Sr2PrSbO6 in P21/c was studied in r²SCAN, where its heat of formation equals -2.82 eV per atom.